DFT (r2SCAN) predicts that Ir-site Fe (Fe_Ir) in Mn4IrCoSi2 [P-4m2] (1-in-4 replacement) (remark: doubtful) has a DOS near EF (about ±0.4 eV) of 0.492 states/eV per atom, a spin polarization ratio near the Fermi energy of 81.55 %, a net spin magnetisation per cell of 23 μ_B and a largest atomic spin magnetic moment of 3.244 μ_B. DFT (r2SCAN) gives O-site N (N_O) (site 2 of 3) in Sr3Cu2O5 [Immm] (1-in-25 replacement) a DOS near EF (about ±0.4 eV) of 0.222 states/eV per atom.